Calculated properties

bixbyite In2O3 in #206, indium–oxygen divacancy, charge 0, spin 1/2, on the In site with 6 O at a mean 2.19 Å, about C1 symmetry, nucleus: O with 4 In at 2.18 to 2.24 Å, 2.66 Å from the atom with the most spin | hybrid DFT (HSE06) (remark: this charge is never the stable one) | isotropic ¹⁷O hyperfine coupling a -12.1 MHz | axial ¹⁷O hyperfine coupling b (A∥ = a + 2b) -10.8 MHz | quadrupole coupling eQVzz/h of ¹⁷O -0.97 MHz | field-gradient asymmetry η 0.77 | net spin on the atom (in its Voronoi cell) 0.058 electrons | net s spin on the atom (in its PAW sphere) 0.002 electrons
(111)-oriented SrTiO3/CaHfO3 perovskite superlattice, 3 and 1 cation planes in turn, stress-free, space group R3, pseudocubic axes a ≤ b ≤ c | r2SCAN+rVV10 (remark: not checked against measurements; omits the quantum motion that keeps real SrTiO3 non-polar) | mean polar displacement of Ti along a 0.055 Å | mean polar displacement of Ti along b 0.055 Å | mean polar displacement of Ti along c 0.055 Å
the reaction W(cyclo[CCHCHCHCHCH])* → W* + cyclo[CCHCHCHCHCH]* on Si-terminated tetragonal WSi2(112) | r2SCAN+rVV10//rev-vdW-DF2 (remark: this method puts whole depositions too far uphill) | reaction energy (each species adsorbed separately) 1.94 eV
clean W(110), reaction [C4H7O]* + Hf(NEtMe)4 → NEtMe* + [C4H7O]Hf(NEtMe)3* (Hf(NEtMe)4 = tetrakis(ethylmethylamido)hafnium) at a full inhibitor layer of butanal (bound by butanal → C4H7O* + ½ H2; 4.0 per nm²), supercell area of 1.48 nm² | rev-vdW-DF2//r2SCAN+rVV10 (remark: not checked against measurements; the top may be a constrained point on the way into the layer) | transition-state energy (relative to the separated reactants) 3.56 eV
isolated neutral Cl–Cs atom pair, lowest-lying state found, unrestricted orbitals | scalar-relativistic LDA (remark: unlike r2SCAN's) | net number of unpaired spins (1.3 Å apart) 0.00
monoclinic HfO2 in #14, nitrogen atom occupying an oxygen lattice site, charge 0, spin 1/2, on the O site with 3 Hf at a mean 2.08 Å, about C1 symmetry, nucleus: O with 3 Hf at 2.03 to 2.15 Å, 2.78 Å from the atom with the most spin | r2SCAN on HSE06 geometries (remark: this charge is never the stable one) | quadrupole coupling eQVzz/h of ¹⁷O 0.81 MHz | net spin on the atom (in its Voronoi cell) 0.036 electrons
clean GaAs(111)A-(2×2) surface, reaction SiH4(g) → SiH3* + H* (dissociative adsorption; SiH3 goes to the As atom and H to the Ga atom) at two bonded surface atoms (bare Ga and bare As), surface supercell of 1.66 nm² | r2SCAN+rVV10 | Si-As distance at the transition state (a bond that the reaction forms) 2.37 Å | H-Ga distance at the transition state (a bond that the reaction forms) 1.62 Å | Si-H distance at the transition state (a bond that the reaction breaks) 2.17 Å | lower bound on the transition state's imaginary frequency 87 cm-1
α-cristobalite SiO2(101) with 4.9 single silanols per nm², band of the O-H stretch of OH bonded to Si (3 modes per cell) at the reacting site before the step O-H* + Si(nPr)(OMe)3 → O-Si(nPr)(OMe)2* + MeOH, 1.6 nm² cell | r2SCAN+rVV10 (remark: such values missed their lab check in r2SCAN+rVV10) | harmonic wavenumber (intensity-weighted mean) 3773 cm-1 | anharmonic wavenumber (Morse estimate) 3582 cm-1 | harmonic wavenumber with D in place of H 2747 cm-1
polar o-HfO2 with 6.25% of the cations replaced by Ti, on a (111) polar-phase template at -3% epitaxial strain, in its own energetically favored orientation, one Hf30Ti2O64 quasirandom configuration | r2SCAN+rVV10 | effective coordination number of Ti 6.3 | mean bond length of Ti 2.012 Å | effective coordination number of Hf 6.8 | mean bond length of Hf 2.107 Å | effective coordination number of O 3.4 | mean bond length of O 2.098 Å
third intermediate in the aqueous cleavage of the Si-O bond of SiF3-OSi(OH)3 (a cluster model of SiO2) by water (helped by H3PO4), 3 further explicit waters, etchant at 1 mol/L, associative path; at this point: adduct | B3LYP-D4/C-PCM | Si-O distance (bond to the leaving group) 1.943 Å
bare Cu(111), reaction RuO4 → RuO3* + O* at a full inhibitor layer of butanethiol (bound by BuSH → C4H9S* + ½ H2; 6.1 per nm²), 1.48 nm² cell, gas at 10 Pa | transition-state theory on rev-vdW-DF2//r2SCAN+rVV10 (remark: not checked against measurements; from a constrained structure, not a true saddle; includes a rearrangement of the surface; the adsorbed precursor is ionized, so this holds only at about one per cell; the inhibitors move aside, over an unknown barrier; the top may be a constrained point on the way into the layer; with estimated vibrations) | Arrhenius activation energy of the reaction from the adsorbed state (250 °C) 1.57 eV | log10 of the rate constant of the reaction from the adsorbed state in s⁻¹ (250 °C) -2.5
amorphous oxide with a metal composition of In:Ga:Zn = 4:1:1, O atom (neighbours Zn at 1.93 Å (which has 4 O), Zn at 1.94 Å (4 O), In at 2.08 Å (5 O), In at 2.37 Å (6 O)), undefected host, quenched structure no. 1, broadening width 1 eV, energies corrected to reproduce the experimental peak in ZnO | LAK with a full core hole on r2SCAN geometries (remark: such values missed their lab check; a learned potential made the glass) | onset of the O K-edge absorption (where the cross-section reaches 0.25 Mb) 531.98 eV | centroid of the O K-edge absorption (over 528 to 548 eV) 538.40 eV | peak energy of the O K-edge absorption (1st of 2 peaks) 534.4 eV | peak energy of the O K-edge absorption (2nd of 2 peaks) 537.8 eV
third transition state in the aqueous cleavage of the Si-O bond of Si(CH3)(OH)2-OSi(OH)3 (a cluster model of a low-k organosilicate) by HF with H3O⁺, 3 further explicit waters, etchant at 1 mol/L, its parts already together, associative path; at this point: H transfer | B3LYP-D4/C-PCM | Si-O distance (bond to the leaving group) 2.007 Å | magnitude of the imaginary frequency 515 cm-1
the transition state of the gas-phase reaction HN(CH3)2 + cyclo[OSiH2OSiH2] → CH3N(CH3)SiH2OSiH2OH, singlet path; second reactant: a molecular model of a siloxane ring of two Si; surface modeled: silica | ωB97X-D3(BJ) | magnitude of the imaginary frequency 188 cm-1 | total Hirshfeld charge on the first reactant's atoms 0.40 e
wurtzite GaN doped with 8.33% B on the cation sites, stress-free, Ga44B4N48 SQS supercell, one configuration | DFT-PBEsol (remark: not checked against measurements) | electromechanical coupling kt² 0.9 %
β-Si3N4(0001) with 6.0 OH and 6.0 NH per nm², reaction N-H* + hexyne → N-(hexyne·H)* (hexyne = 3-hexyne), 1.50 nm² cell | rev-vdW-DF2//r2SCAN+rVV10 (remark: not checked against measurements; the slab has a lower form) | reaction energy (from the separated reactants to the adsorbed products) -0.29 eV